Task: estimate the HSE06 on r²SCAN geometries result for a Zn atom (bonded to 4 O; 3.12 Å from the defect) at an O vacancy (charge 0; the missing O was bonded to 2 In and 2 Zn; nearest metals In at 1.6 Å, In at 1.9 Å, Zn at 2.4 Å, Zn at 3.1 Å and Ga at 3.6 Å) in InGaZnO4 in a low-density amorphous state at 5.53 g/cm³ (remark: such values missed their lab check; a learned potential made the glass; the sign means little, as η is near 1).
Answer: zinc-67 quadrupolar coupling C_Q -26.5 MHz